1. Hf-Cu compound HfCu3 in P63/mmc, hexagonal: PBEsol atomic volume 14.0 Å^3/atom
2. Nb-Mo compound NbMo3 in Pm-3n, cubic: MACE-MPA-0 (machine-learned potential) min. optical phonon freq. at Γ (imag. as negative) 68.30 cm^-1